Simulation summary

- triclinic La4Co3CrO12 [P-1]: r2SCAN+U field gradient Vzz (Cr) 0.43 ×10²¹ V/m², field gradient's asymmetry (Cr) 0.34, quadrupole coupling size (Cr) 1.54 MHz, highest NQR line (Cr) 0.787 MHz
- monoclinic K2PbRh2O6 [C2/m]: r²SCAN field gradient Vzz (Rh) -2.38 ×10²¹ V/m², field gradient's asymmetry (Rh) 0.02
- hexagonal TiPtAl [P-62c]: r²SCAN field gradient Vzz (Ti) 2.66 ×10²¹ V/m², field gradient's asymmetry (Ti) 0.78, quadrupole coupling size (Ti) 15.9 MHz, highest NQR line (Ti) 3.19 MHz, field gradient Vzz (Al) 1.44 ×10²¹ V/m², field gradient's asymmetry (Al) 0.03
- hexagonal HfAu2Zn [P63/mmc]: r²SCAN field gradient Vzz (Hf) -16.3 ×10²¹ V/m², field gradient's asymmetry (Hf) 0.00, quadrupole coupling size (Hf) 1330 MHz, highest NQR line (Hf) 285 MHz, field gradient Vzz (Zn) 8.91 ×10²¹ V/m², field gradient's asymmetry (Zn) 0.00
- rhombohedral TlIn2GaF6 [R-3]: r²SCAN field gradient Vzz (Ga) -2.22 ×10²¹ V/m², field gradient's asymmetry (Ga) 0.02, quadrupole coupling size (Ga) 9.17 MHz, highest NQR line (Ga) 4.58 MHz, field gradient Vzz (F) 7.63 ×10²¹ V/m², field gradient's asymmetry (F) 0.45
- tetragonal ScMnCoC2 [I-4m2]: r²SCAN field gradient Vzz (Sc) -2.58 ×10²¹ V/m², field gradient's asymmetry (Sc) 0.00, quadrupole coupling size (Sc) 13.7 MHz, highest NQR line (Sc) 2.94 MHz, field gradient Vzz (Mn) 4.90 ×10²¹ V/m², field gradient's asymmetry (Mn) 0.00
- tetragonal Rb2TlTaO4 [I-4]: r²SCAN field gradient Vzz (O) -1.04 ×10²¹ V/m², field gradient's asymmetry (O) 0.40, quadrupole coupling size (O) 0.647 MHz, highest NQR line (O) 0.188 MHz
- tetragonal Ca2MnPt4Ge3 [P-4m2]: r²SCAN field gradient Vzz (Ca) 0.94 ×10²¹ V/m², field gradient's asymmetry (Ca) 0.39, quadrupole coupling size (Ca) 0.932 MHz, highest NQR line (Ca) 0.197 MHz, field gradient Vzz (Mn) 1.52 ×10²¹ V/m², field gradient's asymmetry (Mn) 0.00
- monoclinic NaBa4B10O18ClF2 [P21/c]: r²SCAN field gradient Vzz (Na) -1.64 ×10²¹ V/m², field gradient's asymmetry (Na) 0.38, quadrupole coupling size (Na) 4.12 MHz, highest NQR line (Na) 2.11 MHz, field gradient Vzz (Cl) -4.17 ×10²¹ V/m², field gradient's asymmetry (Cl) 0.04
- monoclinic Pb3(SeO3)2I2 [C2/c]: r²SCAN field gradient Vzz (Se) -35.5 ×10²¹ V/m², field gradient's asymmetry (Se) 0.20, field gradient Vzz (I) -12.6 ×10²¹ V/m², field gradient's asymmetry (I) 0.73, quadrupole coupling size (I) 210 MHz, highest NQR line (I) 58.2 MHz
- LuTaO4 [I41/a]: r²SCAN field gradient Vzz (Lu) -2.68 ×10²¹ V/m², field gradient's asymmetry (Lu) 0.00, quadrupole coupling size (Lu) 226 MHz, highest NQR line (Lu) 48.4 MHz, field gradient Vzz (Ta) 22.2 ×10²¹ V/m², field gradient's asymmetry (Ta) 0.00
- Ag4Bi3InS8 [R-3m]: r²SCAN field gradient Vzz (Bi) 3.83 ×10²¹ V/m², field gradient's asymmetry (Bi) 0.16, quadrupole coupling size (Bi) 39.1 MHz, highest NQR line (Bi) 6.50 MHz, field gradient Vzz (In) 0.79 ×10²¹ V/m², field gradient's asymmetry (In) 0.37
- tetragonal CaAu2GaSn [P4/nmm]: r²SCAN field gradient Vzz (Ca) 0.65 ×10²¹ V/m², field gradient's asymmetry (Ca) 0.00, quadrupole coupling size (Ca) 0.644 MHz, highest NQR line (Ca) 0.138 MHz, field gradient Vzz (Ga) -2.51 ×10²¹ V/m², field gradient's asymmetry (Ga) 0.00
- cubic Co2Zn3Si [Fd-3m]: r²SCAN field gradient Vzz (Co) -1.55 ×10²¹ V/m², field gradient's asymmetry (Co) 0.00, quadrupole coupling size (Co) 15.7 MHz, highest NQR line (Co) 3.37 MHz, field gradient Vzz (Zn) -6.74 ×10²¹ V/m², field gradient's asymmetry (Zn) 0.51
- monoclinic Na2HfSe3 [C2/m]: r²SCAN field gradient Vzz (Hf) -1.86 ×10²¹ V/m², field gradient's asymmetry (Hf) 0.27, quadrupole coupling size (Hf) 152 MHz, highest NQR line (Hf) 32.3 MHz
- monoclinic AgB2AsO6 [C2/c]: r2SCAN+rVV10 field gradient Vzz (Ag) -9.92 ×10²¹ V/m², field gradient's asymmetry (Ag) 0.90, field gradient Vzz (B) 2.59 ×10²¹ V/m², field gradient's asymmetry (B) 0.04, quadrupole coupling size (B) 2.54 MHz, highest NQR line (B) 1.27 MHz